Computed values

At the RPA@PBEsol//r²SCAN+rVV10 level, the reaction HBr(g) → HBr(surface, split or whole) on tetragonal SrTiO3(001) (SrO termination), clean at the outset, carrying 2.5 adsorbed HBr per nm² (1.21 nm² cell) (remark: not checked against measurements) shows a mean reaction energy (from zero up to this coverage) of -2.42 eV.

At the r²SCAN+rVV10 level, a neutral As atom on Sb's site in clean GaSb(110) surface (1.58 nm² cell) shows a mean length of the As atom's bonds to the host (in the top atomic layer) of 2.46 Å, a mean length of the As atom's bonds to the host (in the second atomic layer) of 2.49 Å, a mean length of the As atom's bonds to the host (in the third atomic layer) of 2.51 Å, a mean length of the As atom's bonds to the host (in the fourth atomic layer) of 2.50 Å and a mean length of the As atom's bonds to the host (in the sixth atomic layer) of 2.50 Å.

At the PBEsol level, the band of the O-H stretch of OH bonded to Hf (mixed with the O-H stretch of OH bonded to Hf and In; one mode per cell) at the reacting site after the step Hf-O-H* + InMe3 → Hf-O-InMe2* + CH4 (earlier: HfCl4 binds at O-H and loses Cl as HCl, then H2O replaces the grafted group's Cl with OH, releasing HCl (three times)) on α-cristobalite SiO2(101) with 4.9 single silanols per nm² (1.6 nm² cell) (remark: the product may have lower forms) shows a mean length of the stretching bonds of 0.969 Å.

At the PBEsol at r²SCAN's lattice level, a Si–vacancy defect pair (SiAl–VAl) in θ-Al2O3 (C2/m) (charge -2, C2h symmetry, atom: the defect's Si, with 6 O as neighbours) shows a single-atom (Einstein) wavenumber (stiffest axis, with all other atoms held) of 628 cm-1.

At the DD-PBE0 on HSE06 geometries level, a N–Na defect pair (NO–NaMg) in rock-salt MgO (charge +3, spin 1/2, about C1 symmetry, nucleus: O with 1 N at 1.36 Å, 3 Mg at 2.12 to 2.34 Å and 1 Na at 2.21 Å, 1.36 Å from the atom with the most spin) shows an isotropic ¹⁷O hyperfine coupling a of -22.0 MHz, an axial ¹⁷O hyperfine coupling b (A∥ = a + 2b) of -31.3 MHz, a quadrupole coupling eQVzz/h of ¹⁷O of -13.4 MHz and a net spin on the atom (in its Voronoi cell) of 0.163 electrons.

According to r²SCAN+rVV10, Mg3 adsorbed on single-layer 1T-SnS2 (lowest form found, including any reaction with the surface) (remark: it reacts with the surface, and a lower structure may well be missing) has a shortest Mg-Mg distance within the cluster of 3.54 Å, a shortest distance to a surface S atom of 2.37 Å, a net Bader charge on the cluster of 4.97 e, a net Hirshfeld spin moment on the cluster of 0.0 μB and an adhesion energy against the free cluster frozen in this shape (positive if bound) of 8.71 eV.

According to optB88-vdW//rev-vdW-DF2, the reaction Ni(iPr-dad)2* → Ni(iPr-dad)* + iPr-dad* on Al/Ni-terminated NiAl(110) precovered with 0.6 iPr-dad per nm² (1.64 nm² cell, iPr-dad: 1,4-diisopropyl-1,4-diazabutadiene) (remark: the same calculation in rev-vdW-DF2 missed its lab check on clean surfaces' barriers; the path may rise further; any barrier to entering the layer is left out; only an estimate, as no saddle converged) has an energy of the transition state relative to the gas-phase reactant of -0.34 eV.

At the HISS level, near-interface Zn_Al in an a-Al2O3/a-InGaZnO4 stack (4.9 Å into the amorphous Al2O3 from interface 2, at a site bonded to 5 O, Fermi level at the VBM of amorphous InGaZnO4, against hcp Zn and fcc Al) (remark: one site in one model; a hybrid's energy for a metal is a doubtful reference; not checked against measurements) shows a formation energy (charge +1) of 4.66 eV, a formation energy (charge 0) of 6.15 eV and a formation energy (charge -1) of 7.94 eV.

At the r2SCAN level, an O atom (bonded to 3 In at 2.08 to 2.14 Å) in amorphous In-Ga-O with In:Ga = 2:1 (defect-free, quenched sample 4) (remark: such values missed their lab check; a learned potential made the glass) shows a quadrupole coupling C_Q of ¹⁷O of 2.26 MHz and a field-gradient asymmetry η of 0.38.

At the LAK on r²SCAN geometries level, a Zn atom (bonded to 4 O; 3.69 Å from the defect) at interstitial H (charge +1; as a hydroxyl; nearest metals Ga at 2.3 Å, Zn at 2.4 Å, Zn at 2.5 Å, Ga at 2.7 Å and Ga at 2.8 Å) in amorphous Ga-Zn-O with Ga:Zn = 1:1 (remark: such values missed their lab check; a learned potential made the glass) shows a quadrupole coupling C_Q of ⁶⁷Zn of 29.7 MHz.

At the rev-vdW-DF2 level, the band of the symmetric Ge-H stretch of GeH2 bonded to two Ge (one mode per cell) at the reacting site after the step Ge2H6(g) → Ge2H5* + H* (at neighbouring atoms of two dimers in one row (bare Si and bare Ge)) on clean Si(001)-2×1 (2.4 nm² cell) (remark: not checked against measurements; the product may have lower forms) shows an infrared intensity (per cell, field normal to the surface) of 32 km/mol.

At the ωB97M-V/C-PCM//B3LYP-D4 level, the aqueous cleavage of the Hf-N bond of Hf(OH)3-NH2 (a cluster model of the oxidised surface of a nitride of Hf) by HF with H3O⁺ (3 further explicit waters, etchant at 1 mol/L, its parts already together, a path on which the metal first binds the new group) (remark: this method missed its lab check; the change with temperature is unreliable; the metal has fewer neighbors than in many solids, so may react far more easily than its film; the metal may hold too few waters; ωB97M-V's barriers on metals are below measured ones) shows a log10 of the Eyring rate per bond in s⁻¹ (80 °C, 1 mol/L of preassociated etchant) of 6.3.

At the r2SCAN level, N on C's site next to O on C's site in 4H-SiC (P63mc) (on the hexagonal site of C and the hexagonal site of C, net spin 1 μB at charge +2 and 0 μB at charge +1, in a metastable form at charge +1) (remark: the pair isn't bound at some charges; this method missed its lab check) shows a transition level above valence band (+2/+1) of 1.45 eV and a transition level below conduction band (+2/+1) of 1.15 eV.

At the ωB97M-V/C-PCM//B3LYP-D4 with no outer waters and a literature proton hydration energy level, the deprotonation of [La(C6H5O7)(H2O)6] to [La(C6H5O7)(OH)(H2O)5]⁻ and H⁺ in aqueous solution (ligand, in any protonation state: citrate) (remark: the same calculation in ωB97M-V/SMD missed its lab check) shows a pKa at 25 °C of 15.0.

At the r²SCAN+rVV10 level, the GaAs(110) surface carrying 17.7 adsorbed oxygen atoms per nm², with no adsorbates beforehand (1.35 nm² cell) (remark: a rebuilt layer, which a real surface needn't reach; this method missed its lab check on level shifts) shows a shift of the vacuum level from the unmodified surface (against the potential deep in the slab) of 0.24 eV.

At the DD-r²SCAN level, Ni on Y's site in cubic Y2O3 (Ia-3) (on the Y site with 6 O neighbours at a mean 2.28 Å, net spin 2 μB at charge -1 and 1 μB at charge -2, in a metastable form at charge -2) (remark: a real capture probably passes through an excited state; one vibration describes it poorly; the host also self-traps holes; from an extrapolated curve; such barriers missed their lab check, and real ones can be far lower) shows a Marcus capture barrier (hole capture at charge -2) of 2.05 eV.

According to r2SCAN, an ordered alloy with B substituting for 1 of 8 N atoms in N1 Ti1 (Fm-3m) (neutral Ti8N7B cell of symmetry Fm-3m, in tension along [100], other stresses relaxed) has a volume change (at 15% tensile strain) of 10.0 %, a volume change (at 17.5% tensile strain) of 11.7 % and a volume change (at 20% tensile strain) of 13.4 %.

According to HSE06, O on N's site next to Ti on Al's site in wurtzite AlN (P63mc) (charge 0, spin 1, about Cs symmetry, nucleus: N with 3 Al at 1.85 to 1.86 Å and 1 Ti at 2.14 Å, 2.14 Å from the atom with the most spin) has a principal ¹⁴N hyperfine value (smallest in size) of -1.70 MHz, a principal ¹⁴N hyperfine value (middle in size) of -2.72 MHz, a principal ¹⁴N hyperfine value (largest in size) of -2.92 MHz and a core-polarization part of the isotropic ¹⁴N hyperfine coupling of -0.03 MHz.

According to r²SCAN-D4//ωB97X-D3(BJ), the reactant complex of the gas-phase ligand exchange Ta(CH3)3Cl2 + Zn(C2H5)2 → Ta(C2H5)(CH3)2Cl2 + Zn(C2H5)(CH3) (singlet) (remark: not checked against measurements) has an enthalpy at 298 K relative to the separated reactants of -12.5 kJ/mol.

At the r2SCAN level, a freestanding (101) thin film (t = 1.12 nm) of Al2 Cu1 (I4/mcm) (18 atomic layers, both faces Al-terminated and cut 0.34 Å above the next Cu layer, with 4.3 H atoms/nm² adsorbed in an ordered layer on the top face) shows a height of H above the film's highest atom of 1.10 Å, a shortest distance from adsorbed H to Cu of 1.69 Å and a shortest distance from adsorbed H to Al of 1.72 Å.

According to r²SCAN-D4//ωB97X-D3(BJ), the gas-phase dissociative ionization e⁻ + Sc(NH2)(OEt)2 → Sc(NH2)(OEt)⁺ + OEt + 2 e⁻ (remark: not checked against measurements; a structure keeps a stray imaginary mode) has a thermochemical threshold energy at 0 K of 10.34 eV.

According to DD-PBE0 on HSE06 geometries, substitutional Hg on the Si site (HgSi) in β-Si3N4 (charge -3, spin 1/2, about Cs symmetry, nucleus: Hg with 3 N at 2.21 to 2.42 Å, part of the defect and with the most spin) (remark: this charge is never the stable one; the isotropic part lacks core polarization) has an isotropic ¹⁹⁹Hg hyperfine coupling a of 20089 MHz and an axial ¹⁹⁹Hg hyperfine coupling b (A∥ = a + 2b) of 131 MHz.

According to HSE06, a Si–Li defect pair (Si_Hf–Li_i) in monoclinic HfO2 (P2_1/c) (charge 0, spin 1/2, about C1 symmetry, nucleus: O with 1 Si at 1.67 Å and 2 Hf at 2.14 to 2.15 Å, 1.67 Å from the atom with the most spin) (remark: this charge is never the stable one) has a net p spin on the atom (in its PAW sphere) of 0.038 electrons.

According to PBEsol on r²SCAN geometries, an extra Li atom in amorphous Ni55W45 (relaxed from the largest voids, mean over sites) (remark: not checked against measurements; a learned potential made the glass; other atoms move most in some hops; some hops end in hardly any well) has a solution energy at the easiest hop's saddle (against bulk Li) of 2.44 eV.